{"formula": "zinc-blende GaAs", "sg": "F4̄3m", "case": "oxygen dopant on an arsenic site, M_tot = 0 μ_B at q = +1, M_tot = 1 μ_B at q = 0", "xc": "r2SCAN + one-dimensional multiphonon theory with HSE06 coupling", "remark": "one charge is never the lowest (negative U); from an extrapolated curve; such values missed their lab check badly, and real capture can be far faster", "hole-capture cross section of the 0 charge state at 300 K, direct multiphonon process [cm²]": 2e-16}
{"formula": "ZnGaInO₄", "sg": "P2/m", "case": "tin dopant on a gallium site neighboring a vacant zinc site, ordered cations, spin moment of 1 μB in the +2 charge state and 0 μB in the +1 charge state", "xc": "HSE06 + one-dimensional multiphonon theory", "remark": "one charge is never the lowest (negative U); the carrier changes its orbital on the way; other routes probably dominate; such values missed their lab check badly, and real capture can be far faster", "σ_n(T = 300 K) for direct multiphonon capture of an electron at a defect of charge +2 [cm²]": 5.4e-15, "σ_n(T = 150 K) for direct multiphonon capture of an electron at a defect of charge +2 [cm²]": 7.5e-15, "σ_n(T = 450 K) for direct multiphonon capture of an electron at a defect of charge +2 [cm²]": 4.3e-15, "electron trapping coefficient at 300 K via direct multiphonon emission, trap charge state +2 prior to capture [cm³/s]": 1.3e-07, "local Arrhenius activation energy of the electron-capture cross-section σ_n at about 300 K, trap charge +2 before capture [eV]": -0.01}
{"formula": "tetragonal GeO₂", "case": "rhodium dopant on a germanium site, M_tot = 1 μ_B at q = 0, M_tot = 0 μ_B at q = -1", "xc": "r2SCAN + one-dimensional multiphonon theory with HSE06 coupling", "remark": "other routes probably dominate; such values missed their lab check badly, and real capture can be far faster", "σ_n(T = 300 K) for direct multiphonon capture of an electron at a defect of charge 0 [cm²]": 2.4e-24, "hole-capture cross section of the -1 charge state at 300 K, direct multiphonon process [cm²]": 2.1e-15}
{"formula": "4H-SiC", "sg": "P6₃mc", "case": "phosphorus dopant on a silicon site neighboring a vacant carbon site, quasi-cubic (k) C and Si sites, total magnetic moment 0 μ_B for q = +1 and 1 μ_B for q = 0, metastable configuration for q = +1", "xc": "HSE06 + one-dimensional multiphonon theory", "remark": "the carrier changes its orbital on the way; other routes probably dominate; such values missed their lab check badly, and real capture can be far faster", "hole-capture cross section of the 0 charge state at 300 K, direct multiphonon process [cm²]": 3.9e-24, "hole-capture cross section of the 0 charge state at 150 K, direct multiphonon process [cm²]": 1.5e-24, "hole-capture cross section of the 0 charge state at 450 K, direct multiphonon process [cm²]": 1.4e-23, "direct multiphonon rate coefficient for hole capture at T = 300 K into the defect with initial charge q = 0 [cm³/s]": 3.5e-17, "activation energy of the hole capture cross section near 300 K for charge state 0 [eV]": 0.06}
{"formula": "sinoite (Si₂N₂O)", "case": "bismuth dopant on a silicon site, M_tot = 0 μ_B at q = -1, M_tot = 1 μ_B at q = -2", "xc": "DD-r2SCAN + one-dimensional multiphonon theory with HSE06 coupling", "remark": "it has rearranged away from the named sites; one charge is never the lowest (negative U); such values missed their lab check badly, and real capture can be far faster", "σ_n(T = 300 K) for direct multiphonon capture of an electron at a defect of charge -1 [cm²]": 1.8e-19}
{"formula": "HfZrO4", "sg": "Pc", "case": "interstitial N, net spin 0 μB at charge -1 and 1 μB at charge -2", "xc": "HISS + one-dimensional multiphonon theory with HSE06 coupling", "remark": "one charge is never the lowest (negative U); the host also self-traps holes; other routes probably dominate; such values missed their lab check badly, and real capture can be far faster", "hole-capture cross section of the -2 charge state at 300 K, direct multiphonon process [cm²]": 1.2e-21}
{"formula": "β-Ga₂O₃", "case": "beryllium dopant on a gallium site neighboring a vacant oxygen site, with the Ga site 6-coordinated by O (⟨d⟩ = 2.00 Å) and the O site 3-coordinated by Ga (⟨d⟩ = 1.87 Å), net spin moment 1 μ_B at q = 0, 0 μ_B at q = -1, q = 0 metastable", "xc": "HISS + one-dimensional multiphonon theory with HSE06 coupling", "remark": "one charge is never the lowest (negative U); the host also self-traps holes; other routes probably dominate; such values missed their lab check badly, and real capture can be far faster", "hole-capture cross section of the -1 charge state at 300 K, direct multiphonon process [cm²]": 1.2e-19}
{"formula": "m-ZrO₂", "case": "strontium dopant on a zirconium site, M_tot = 1 μ_B at q = +1, M_tot = 0 μ_B at q = 0", "xc": "HSE06 + one-dimensional multiphonon theory", "remark": "the same atoms are lower as another defect; the host also self-traps holes; from an extrapolated curve; near or past the s-wave limit, so it only shows fast capture; such values missed their lab check badly, and real capture can be far faster", "hole-capture cross section of the 0 charge state at 300 K, direct multiphonon process [cm²]": 7.4e-15, "hole-capture cross section of the 0 charge state at 150 K, direct multiphonon process [cm²]": 8.1e-15, "hole-capture cross section of the 0 charge state at 450 K, direct multiphonon process [cm²]": 7e-15, "direct multiphonon rate coefficient for hole capture at T = 300 K into the defect with initial charge q = 0 [cm³/s]": 4.8e-08, "activation energy of the hole capture cross section near 300 K for charge state 0 [eV]": 0.00}